With r²SCAN+rVV10, we obtain for an unsupported 5-cation-layer (111) slab cleaved from ferroelectric o-HfO2 (Pca21) (polar axis along c, each face with 4 extra O in peroxide form per 45 Å² surface cell) (remark: not checked against measurements; unsure, as the film's gap is nearly or fully closed in r2SCAN+rVV10; rough) an energy of a triplet state above the singlet of -0.7 eV.